1. Cu16Cd7GeSi8Se24S8 (Cm): r2SCANh net magnetic moment μ 0.00 Bohr magnetons per atom
2. Sc4SiSe3 (I4/mmm): r²SCAN D_calc 4.52 g/cm^3, E_compound − E_competing phases 3 meV atom⁻¹, energy of cohesion 5.17 eV atom⁻¹, D(E_F) 0.41 per eV per atom
3. Ag24FeP23S24 (Cm): r²SCAN bulk modulus B 57 GPa
4. MnCo5Al2 (P4/mmm), (112) face: r²SCAN surface formation energy 2.38 J m⁻²
5. Be2GeSiP4 (I-4): G0W0 from r2SCAN computed G0W0 band gap 1.79 eV
6. HgHfS2 (P2/m): vdW-DF3-opt2 volume per atom 24.9 A^3/atom
7. Cu3Mo2O9 (P-1): HSE06 computed band gap 3.58 eV
8. InGaTe3 (Cc): r2SCAN+rVV10 shear modulus G 16 GPa, E 39 GPa
9. Mo2(PO4)3 (P1): r2SCAN+U ΔE_f -2.29 eV atom⁻¹
10. Na3AgS2 (Ibam): r²SCAN net magnetic moment μ 0.00 Bohr magnetons per atom
11. LiBaLuS3 (C2/m): r²SCAN net magnetic moment μ 0.00 Bohr magnetons per atom
12. Ba6Al2O8(O2) (I4/m): r²SCAN computed band gap 2.68 eV
13. ScCu3 (Pm-3m): r²SCAN ΔE_f -0.02 eV atom⁻¹
14. Sb3PTe6 (P2_1/m): HSE06+D3 computed band gap 0.00 eV
15. MnNiAs (Pnma), (210) face: r²SCAN (remark: on (210), next to Mn and Ni) E_FS(H2O dissociation, adjacent fragments, r²SCAN) -0.28 eV
16. Tb2PdGe2 (C2/m): r2SCAN+rVV10 bulk modulus B 103 GPa
17. HfZr5N3 (Cmmm): HSE06 computed band gap 0.00 eV
18. In6TeO12 (R-3): the study of doping limits (r2SCAN, against HSE06's band edges) n-type dopability limit below the conduction-band minimum (CBM) -0.90 eV, VBM-referenced Fermi energy at the hole-doping limit 1.62 eV, minimum of the electron and hole doping limits -0.90 eV
19. Y2Ti2Co15 (R-3m): r²SCAN volume per atom 13.0 A^3/atom
20. Tl2HfSe3 (P2_1/m): HSE06 computed band gap 1.03 eV
21. RuCuZn2 (P4/mmm): r²SCAN volume per atom 12.9 A^3/atom
22. scheelite-type SrCrO4: r2SCAN+U D_calc 4.08 g/cm^3, E_compound − E_competing phases 13 meV atom⁻¹; vs lab value: SrCrO4 (monoclinic, P21/c): density = 3.895 g/cm³ (288 K)
23. W2Mo (Fmmm): r²SCAN D_calc 16.15 g/cm^3, E_compound − E_competing phases 5 meV atom⁻¹, D(E_F) 0.42 per eV per atom
24. BaZnO2 (Cmcm): r²SCAN r2SCAN high-frequency relative permittivity 4.13
25. Lu2Zr2O7 (C2/m): an estimate of Ce³⁺'s light (r2SCAN+U ΔSCF and a learned potential's force constants, scaled to measurement) estimated Ce³⁺ 5d→4f emission energy 3.10 eV
26. CrTiF6 (I4/mmm): r2SCAN+U net magnetic moment μ 0.00 Bohr magnetons per atom
27. Fe7Ni3 (C2/m): r²SCAN degree of elongation of the equilibrium particle shape 1.04, Wulff shape flatness 1.01, average surface energy γ_avg of the Wulff particle 2.38 J m⁻², formation energy of a 5 nm nanoparticle 0.180 eV atom⁻¹, sphericity of the equilibrium crystal shape 0.95
28. Ag2MgSiSe4 (I-42m), (001) face: r2SCAN+rVV10 E_vac − E_VBM 5.15 eV
29. Zn4Ti5GeO16 (Cm): evGW0 computed band gap 4.66 eV
30. Ti3Ni4Ga2 (P-3m1): r²SCAN bulk modulus B 169 GPa
31. YPdIn5 (P4/mmm): r²SCAN volume per atom 23.3 A^3/atom
32. HgBeTe2 (I-42d): HSEsol volume per atom 27.1 A^3/atom